KCO2H (100) surface [Cmcm], 5.8 Å film by DFT (PBEsol) => valence band maximum below the vacuum level 7.02 eV
wurtz-stannite Cu2HgSiS4, Te_Cu, 1 in 8 by HSE06 hybrid DFT => calculated maximum gap around the Fermi energy 1.859 eV, calculated HOMO-LUMO energy gap ΔEHL 0.000 eV
cadmium mercury zinc selenide (Cd2HgZn2Se5) [R3m] by r2SCAN meta-GGA => formation energy per atom -0.67 eV per atom
B2 PdCu [Pm-3m], Mo substituting for Cu, 1 in 16 by HISS (remark: doubtful: a missing or small moment may come from starting with too little spin, or none) => density of states within about 0.4 eV of the Fermi energy 0.248 states/eV per atom
titanium vanadium aluminum carbide (Ti4VAl2C3) [R3m], Si_C (site 2 of 3), 1 in 12 by DFT (PBEsol) => density of states within about 0.4 eV of the Fermi energy 0.436 states/eV per atom
D019 Co3Pt (0001) surface [P63/mmc], 6.1 Å film by TASK => work function φ 4.49 eV
Hf5TaAg2 intermetallic [P-4m2] by BEEF-vdW (remark: doubtful: it includes the strain energy of another functional's geometry) => formation energy per atom 0.14 eV per atom
Fe2Co3Pt5 [P4/mmm] by PET-OMat-S (machine-learned potential) => elastic stiffness coefficient c44 110.5 GPa, isotropic Poisson ratio (VRH) 0.268, aggregate compressional wave velocity VP 4.349 km/s, polycrystalline transverse sound velocity 2.450 km/s, Debye temperature from elastic wave velocities 339.3 K
Pb3Sn3Se2Te4 [C2/m], In substituting for Sn (site 2 of 2), 16.7% In by r2SCAN+rVV10+SOC => calculated HOMO-LUMO energy gap ΔEHL 0.000 eV
Cs2IrCl4Br2 [I4/mmm] by DFT (PBEsol) => net magnetization 0.11 Bohr magnetons per atom
Cr8Rh [I4/mmm], (101) surface, 5.4 Å film by r2SCAN meta-GGA => surface energy γ 3.33 J m⁻²
CdZn4SeTe4 [Cm], neutral V_Te (site 4 of 4), 30-atom cell, from the pure elements by r2SCAN+SOC (remark: doubtful: it includes the strain energy of another functional's geometry) => E_form 3.32 eV
titanium manganese sulfide (TiMnS4) [P2/m] by r2SCAN meta-GGA => net magnetization 0.50 Bohr magnetons per atom
Hf3FePt12 intermetallic [P4/mmm], Ta_Hf (site 1 of 2), 1 in 6 by DFT (PBEsol) => density of states within about 0.4 eV of the Fermi energy 0.484 states/eV per atom, DOS spin polarization near EF -39.39 %, total spin magnetic moment of the cell 9.662 Bohr magnetons, largest on-site spin moment 3.471 Bohr magnetons
MgZrRhAl [F-43m], Cd substituting for Al, 1 in 8 by DFT (PBEsol) => substitution energy 1.14 eV
NiAl2O4 [I41/amd], Si substituting for O, 1 in 16 by DFT (PBEsol) => lattice constant c 8.088 angstrom, mean distance between the dopant and its 4 nearest neighbours 2.167 angstrom, relative change in mean atomic volume 5.172 %
Ga4BNP4 [R3m], Pb substituting for Ga (site 4 of 4), 1 in 12 by r2SCAN meta-GGA (remark: doubtful: the moment doesn't fit the electron count, so bands are partly filled on this k-mesh) => total spin magnetic moment of the cell 0.826 Bohr magnetons, largest on-site spin moment 0.164 Bohr magnetons
Ru2InSn intermetallic [P4/mmm] by DFT (PBEsol) => density of states within about 0.4 eV of the Fermi energy 0.589 states/eV per atom
Ca2Zn4GeSi3 [C222], In_Si (5-fold site), 1 in 9 by vdW-DF2 (remark: doubtful: it includes the strain energy of another functional's geometry) => substitution energy 0.42 eV
L12 Pu3Ga (111) surface, 5.1 Å film by DFT (PBEsol) (remark: not the ground state) => surface energy γ 1.25 J m⁻²
Ta3TiV6Cu2 [R3m] by HSE06 hybrid DFT => density of states within about 0.4 eV of the Fermi energy 0.827 states/eV per atom, mixing enthalpy with respect to R-3m Ti2V3Cu and R-3m Ta2V3Cu 3.798 meV/atom
Mg2CdS2Se (100) surface [Cmc21], 18.5 Å film by r2SCAN meta-GGA => surface energy γ 0.61 J m⁻²
lanthanum niobium oxide (LaNbO4) [Cmc21] by MACE-MPA-0+D3(BJ) (machine-learned potential) => formation energy per atom -3.27 eV per atom
magnesium yttrium copper germanide (Mg3Y3CuGe2) [P-62m], neutral V_Y, 27-atom cell by DFT (PBEsol) => density of states within about 0.4 eV of the Fermi energy 0.386 states/eV per atom